r2SCAN on HSE06 geometries run on wurtzite AlN (P6₃mc), Fe_Al, charge -1, spin 2, about Cs symmetry, nucleus: N with 3 Al at 1.84 to 1.85 Å and 1 Fe at 2.04 Å, 2.04 Å from the atom with the most spin, mean of 2 alike (remark: in a test radical the isotropic part was over 25% off the all-electron value) finished: isotropic ¹⁴N hfcc = 2.76 MHz, ¹⁴N dipolar HFCC A_dip (A∥ = A_iso + 2A_dip) = 0.55 MHz